Task: estimate the r2SCAN+rVV10 result for BiCa$_2$I [R-3m, rhombohedral].
Answer: magnetic moment per atom 0.0 μ_B/atom

Q: What does r2SCAN+rVV10 give for Ba$_2$SbBr [R-3m, rhombohedral]?
A: The magnetic moment per atom is 0.0 μ_B/atom.

Task: estimate the r2SCAN+rVV10 result for vacancy-ordered double perovskite HfRb$_2$Br$_6$.
Answer: magnetic moment per atom 0.0 μ_B/atom